Computed values

CoCuAl₂ [P4/mmm], at 4 GPa | WC | net moment: 0.10 μB per atom
α-tungsten trioxide [P4/ncc], at 8 GPa | r2SCAN meta-GGA | lowest optical phonon at the zone centre (negative if imaginary): -90.22 cm⁻¹